DFT results

LaHgHfP3 (lanthanum mercury hafnium phosphide) (#11) by HSE06 => D(E) averaged from about 0.4 eV below to about 0.4 eV above EF 0.155 states/eV per atom